Computed values

- LaIr2Al3 (Cmcm), neutral Al interstitial, 24-atom cell, from the pure elements: DFT-HSE06 (remark: doubtful: it includes the strain energy of another functional's geometry) E_form 1.84 eV
- TeS (P212121, #19), neutral S-site vacancy (site 1 of 2), 32-atom host supercell, S-rich regime: HSE06+D3(BJ) (remark: doubtful: it includes the strain energy of another functional's geometry) E_form 0.74 eV